{"formula": "non-crystalline InGaZnO4", "case": "H atom (neighbours Zn at 1.61 Å (which has 4 O), In at 1.98 Å (4 O); nearest O at 2.42 and 2.44 Å) with the most spin in its sphere at interstitial H (charge 0; as H on metal; nearest metals Zn at 1.6 Å, In at 2.0 Å, Zn at 2.5 Å, Zn at 2.7 Å and Ga at 3.0 Å)", "xc": "HSE06 on r2SCAN geometries", "remark": "a learned potential made the glass; the structure isn't a minimum in HSE06; this form is never the stable one in HSE06", "net s spin on the atom (in its PAW sphere) [electrons]": 0.168}